formula & case & theory & remark & isotropic part of the zinc-67 hyperfine coupling [MHz] & axial hyperfine parameter b(⁶⁷Zn) (where A∥ = a + 2b) [MHz] \\
\hline
zincite (zinc(II) oxide) & Pd substitutional on Zn, charge +2, spin 1, about C3v symmetry, nucleus: Zn with 4 O at 1.92 to 2.06 Å, 3.02 Å from the atom with the most spin, mean of 3 alike & DD-PBE0 on HSE06 geometries & the isotropic part lacks core polarization & -2.76 & 0.06 \\